Formula & Symmetry & System & Functional & Remark & Result \\
\hline
monoclinic HfO2 & P21/c & C on O's site next to La on Hf's site, charge 0, spin 1/2, on the O site with 4 Hf at a mean 2.20 Å, about C1 symmetry, nucleus: O with 4 Hf at 2.20 to 2.22 Å, 2.7 Å from the atom with the most spin & HSE06 hybrid DFT & - & ¹⁷O principal hyperfine coupling constant (smallest in magnitude) -3.12 MHz; intermediate-magnitude principal value of the ¹⁷O hyperfine tensor -3.36 MHz; largest-magnitude principal value of the ¹⁷O hyperfine tensor -10.2 MHz; A$_{iso}$^core(¹⁷O) 1.52 MHz \\
amorphous Si$_{40}$O$_{70}$ (SiOₓ, x = 1.75) & - & one NH3 molecule, at one cell's lowest site, centred 2.44 Å from the nearest atom of the undisturbed glass, closest contact N to Si 2.13 Å, at rest & r2SCAN+rVV10 & the glass is a bond-switching model & 7th highest harmonic frequency of the guest (host atoms fixed) 720 cm^-1; 8th highest harmonic frequency of the guest (host atoms fixed) 670 cm^-1; 9th highest harmonic frequency of the guest (host atoms fixed) 290 cm^-1; 10th highest harmonic frequency of the guest (host atoms fixed) 240 cm^-1; 11th highest harmonic frequency of the guest (host atoms fixed) 220 cm^-1; 12th highest harmonic frequency of the guest (host atoms fixed) 160 cm^-1 \\
AlN(0001) with a 3:4 F:top-layer Al ratio, after substitution of 3.0 N nm⁻² by 3 F apiece & - & reaction N(surface) + 3 HF(g) → 3 F(surface) + NH3(g), 1.00 nm² cell & HSE06//r2SCAN+rVV10 & not checked against measurements; a rebuilt layer, which a real surface needn't reach; the polar slab has an unscreened field & coverage-averaged reaction energy, 0 → this coverage -4.16 eV; mean energy of reaction for raising the coverage from 2.0 per nm² to this value -4.23 eV \\
a-InGaZnO (In:Ga:Zn = 1:3:6) & - & H atom (neighbours Zn at 1.63 Å (which has 3 O), Zn at 1.79 Å (3 O); nearest O at 2.55 and 2.68 Å) at an O vacancy holding one H (charge -1; as H on metal; the missing O was bonded to 4 Zn; nearest metals Zn at 1.6 Å, Zn at 1.8 Å, Zn at 1.8 Å, Zn at 2.3 Å and Zn at 3.1 Å) & LAK on r2SCAN geometries & such values missed their lab check, which had only other elements; a learned potential made the glass; metals trap two of the electrons, and in HSE06 such forms are almost never as stable as charge +1 & ²H NMR quadrupolar coupling parameter C_Q 0.070 MHz; electric-field-gradient (EFG) asymmetry η 0.30 \\
(101) surface of α-cristobalite SiO$_{2}$ with 4.9 Q³ silanols/nm² & - & band of the rock of CH3 bonded to Si (the highest in wavenumber of 3 such; 2 modes per cell) at the reacting site after the step O-H* + SiMe3(OMe) → O-SiMe2(OMe)* + CH4, 1.6 nm² cell & r2SCAN+rVV10 & such values missed their lab check in r2SCAN+rVV10; the product may have lower forms & intensity-weighted harmonic frequency ΣI_iω_i/ΣI_i 841 cm^-1; harmonic wavenumber after deuteration (H → D) 753 cm^-1 \\
TaN & P-62m & P trapped at a vacancy of Ta, the lowest of the inequivalent Ta sites, P next to 3 N & r2SCAN meta-GGA & - & nearest P–N separation 1.80 Å; off-centre distance of phosphorus from the closest ideal tantalum site (vacated) 0.53 Å \\
clean Ti(0001) & - & Ru atom (in O2Ru; bonded to 2 O, and to 2 Ti of the surface) of reacted RuO4 (split into ORu (on Ti) and 3 × O (on Ti)), coverage 0.84 per nm² & RPBE ΔSCF on r2SCAN+rVV10 geometries & not checked against measurements; other products may be lower; less sure for a transition metal in a compound & XPS chemical shift of Ru 3d5/2 vs. Ru bonded to 4 O in RuO$_{4}$(g) (adsorbate-free surface work function added) -11.50 eV \\
beta-Ga2O3 & C2/m & C on O's site next to Mg on Ga's site, charge 0, spin 1/2, on the O site with 3 Ga at a mean 1.91 Å and the Ga site with 6 O at a mean 2.00 Å, about C1 symmetry, nucleus: C with 1 O at 1.42 Å and 2 Ga at 1.93 to 2.02 Å, part of the defect and with the most spin & r2SCAN on HSE06 geometries & - & Voronoi spin population of the atom 0.711 electrons \\
a Si dangling bond (backed by two Si and one Ge) with B in place of the Si near the interface of HfO2/SiO2 on Si0.75Ge0.25(001) strained to Si & - & 0.5 Å into the Si0.75Ge0.25 from interface 1, the upper (001) face of Si0.75Ge0.25 against SiO2 & HSE06 hybrid DFT & one site in one model; this method missed its lab check & E$_{t}$ − E$_{v}$ (0/-1), Si$_{0.75}$Ge$_{0.25}$ 0.73 eV \\
wurtzite GaN & P63mc & interstitial Pt, charge +4 & r2SCAN meta-GGA & such values missed their lab check & initial-state ΔBE(N 1s) vs. defect-free crystal (single atom at r = 2.1 Å from defect center) 2.13 eV; average initial-state N 1s core-level shift (CLS, binding-energy scale) from pristine bulk for 2 atoms in the shell 2.2 Å from the defect center, lower in value of the shell's 2 environments 2.54 eV; mean N 1s BE shift vs. defect-free bulk in the initial-state approximation (2 atoms 2.2 Å from the defect centre, higher-valued of 2 groups at this distance) 2.73 eV; initial-state ΔBE(N 1s) vs. defect-free crystal (single atom at r = 2.4 Å from defect center) 2.52 eV; initial-state ΔBE(N 1s) vs. defect-free crystal (single atom at r = 3.8 Å from defect center) 1.29 eV \\
P42/nmc-phase Hf$_{0.5}$Zr$_{0.5}$O$_{2}$ whose cation sites are 6.25% Pr and whose O sites are 1.56% vacant, the vacancies compensating the dopant & - & stress-free, one quasi-random Hf15Zr15Pr2O63 cell & r2SCAN+rVV10 & the tetragonal cell is distorted, and is tetragonal only on average & ECN of O 3.3; average bond distance of O to its bonded neighbors 2.151 Å \\
(0001) face of beta-Si$_{3}$N$_{4}$ carrying 6.0 NH$_{2}$ and 6.0 NH groups per square nanometer & - & etch step (*N)ZrF3 + HF(g) → *NH + ZrF4(g) (HF breaking the last Zr-N back bond; once the site has reacted with 2 HF; Zr in place of the reacting Si atom; the site also has a dative bond to *NH2), 1.50 nm² cell & HSE06-D3(BJ)//r2SCAN+rVV10 with a ωB97M-V cluster correction & not checked against measurements & adsorption energy E$_{ads}$ before reaction (negative = exothermic) -0.84 eV \\
the second intermediate in the aqueous cleavage of the Si-Si bond of Si(OH)3-Si(SiH3)3 (a cluster model of silicon) by water & - & 3 further explicit waters, in pure water, associative path; at this point: with the bond broken and a new group on the center & B3LYP-D4/C-PCM & - & interatomic distance r(Si-Si) for the bond to the departing group 4.308 Å \\
gas-phase silylation MoH2(EtCp)2 + SiH4 → MoH(EtCp)2(SiH3) + H2 & - & - & PBE0-D3(BJ)//ωB97X-D3(BJ) & not checked against measurements & 298 K reaction enthalpy -36.3 kJ mol⁻¹ \\
Ru & P63/mmc & ordered alloy with Sb on 1 of 16 Ru sites, neutral Ru15Sb cell of symmetry P-6m2, in tension along [0001], other stresses relaxed & r2SCAN meta-GGA & run without spin, though a magnetic state lies lower at the highest stress & dilatation at 10.9% applied strain in tension 6.5 %; dilatation at 12.5% applied strain in tension 7.3 % \\
monoclinic Hf$_{0.5}$Zr$_{0.5}$O$_{2}$, space group P21/c, with Sr on 6.25% and Nb on 12.5% of cation sites & - & stress-free, one quasi-random Hf13Zr13Nb4Sr2O64 cell & DFT (PBEsol) & not checked against measurements & energy relative to the polar orthorhombic Pca2_1 phase -65.3 meV per formula unit \\
wurtzite ZnO & P63mc & Bi on Zn's site, net spin 1 μB at charge +2 and 0 μB at charge +1 & HSE06 + one-dimensional multiphonon theory & other routes probably dominate; such values missed their lab check badly, and real capture can be far faster & electron capture cross section by direct multiphonon emission at room temperature for the defect in charge state +2 4.4e-19 cm²; electron capture cross section by direct multiphonon emission at 150 K for the defect in charge state +2 8.7e-20 cm²; electron capture cross section by direct multiphonon emission at 450 K for the defect in charge state +2 3.3e-18 cm²; direct multiphonon electron capture coefficient at room temperature for the defect in charge state +2 1e-11 cm³/s; E$_{a}$ of the electron capture cross section around 300 K, defect initially in charge state +2 0.11 eV \\
gaseous MnOBr & - & name: bromooxomanganese & G0W0@ωB97X-D3(BJ)//ωB97X-D3(BJ) & not checked against measurements; spin-contaminated & ionisation energy of occupied level 13, counted from the highest, degenerate levels grouped 14.7 eV; ionisation energy of occupied level 14, counted from the highest, degenerate levels grouped 23.5 eV; ionisation energy of occupied level 15, counted from the highest, degenerate levels grouped 27.9 eV; ionisation energy of occupied level 16, counted from the highest, degenerate levels grouped 29.7 eV \\
F-covered monoclinic ZrO$_{2}$($\bar{1}$11), 18.0 F atoms/nm² & - & ligand transfer F* + NbCl5 → Cl* + NbFCl4, which hands Cl to a top Zr atom (originally bonded to 5 F and 3 O), 1.33 nm² cell & RPBE//r2SCAN+rVV10 & not checked against measurements; other bonds change too; the product has a lower form; the starting site has a lower form; the surface is metastable, as it has a lower form & ΔE$_{r}$ from isolated reactants to desorbed products 1.23 eV; product desorption energy 0.00 eV \\
hafnon (HfSiO$_{4}$) & - & Ir incorporated on the Si sublattice (IrSi) & HSE06 hybrid DFT & - & shortest Ir–O bond length, q = -1 1.88 Å; displacement of Ir from the lattice site in charge state -1 0.06 Å; shortest Ir–O bond length, q = -2 1.95 Å; displacement of Ir from the lattice site in charge state -2 0.82 Å; shortest Ir–O bond length, q = -4 1.97 Å; displacement of Ir from the lattice site in charge state -4 0.84 Å \\
diamond-cubic Ge & Fd$\bar{3}$m, No. 227 & substitutional S (SGe), at the measured lattice, charge 0, C3v symmetry, local vibrational mode: the only one, 2-fold degenerate & r2SCAN meta-GGA & the structure may be metastable in r2SCAN; may depend on the cell's size and k-points & fraction of the mode's kinetic energy localized on the defect's S atom 0.53; squared amplitude of the normalized mass-weighted eigenvector on a Ge atom 2.39 Å from the defect S, largest of 3 such values 0.08; fraction of the mode's kinetic energy on a Ge atom 2.39 Å from the defect's S atom (2nd largest fraction among 3 such atoms) 0.08; fraction of the mode's kinetic energy on a Ge atom 2.39 Å from the defect's S atom (3rd largest fraction among 3 such atoms) 0.08 \\
SiCl$_{3}$ adsorbed on silicon-terminated PtSi(011) (lattice axes b < a < c) with a precoverage of 10.1 Pt per nm² & - & 1.58 nm² cell & rev-vdW-DF2 & an adsorbed state may be short-lived & net charge of the adsorbed species by Bader analysis 0.17 e; adsorbate-induced work function change 0.01 eV; wavenumber of the stiffest harmonic adsorbate mode 533 cm^-1 \\
excess chlorine atom in a-TiN & - & in one cell, at the most stable site, with nearby atoms Ti 2.34, Ti 2.59, Ti 2.66, Ti 2.74, Ti 2.75 Å away & r2SCAN meta-GGA & a most stable site has a host atom moved to another place, and a lower one may have been missed; a learned potential made the glass & ω$_{min}$ of the three Cl vibrational modes in the frozen-host approximation 157 cm^-1; ν$_{2}$ of Cl (fixed host, ν$_{1}$ ≤ ν$_{2}$ ≤ ν$_{3}$) 249 cm^-1; highest of the three normal-mode frequencies of chlorine in a rigid host 335 cm^-1 \\
aqueous [Al(C9H6NO)(H2O)4]²⁺ & - & octahedral, singlet, ligand bound by 1 phenolic O and 1 ring N; ligand, in any protonation state: 8-hydroxyquinolinate & ωB97M-V/SMD//B3LYP-D4 with no outer waters & - & Wiberg bond order between Al and the ligand's phenolic O 0.48; ligand ring N–Al Wiberg bond order 0.39; WBI_min(Al–OH2) 0.35; max. WBI(Al–OH2) 0.37 \\